Computed values

HSE06 predicts that Rb2GeBr2I2 (I4/mmm) has a calculated band gap of 1.76 eV.
r2SCAN predicts that PbGe3STe3 (Cm) (remark: doubtful: it relaxed to a cell whose proportions differ from the given one's by over 8%) has an electron effective mass of 0.22 m_e.
r2SCAN predicts that the tungsten antimonide W2Sb3 (C2/m) has a volume of 21.4 Å³/atom.
PBEsol predicts that the (101) facet of Ta-W-Mo compound TaW4Mo5 (P4/mmm) (12.4-Å-thick slab) (remark: doubtful) has a density of states within about 0.2 eV of the Fermi level of 0.704 states/eV per atom.